SevenNet-l3i5 (machine-learned potential) gives Mn3FeGe2F12 (space group C2) a mean atomic volume of 15 Å³ per atom.
DFT (r2SCAN) predicts that NiAgSn6 (space group P3) has a heat of formation of 0.1 eV/atom.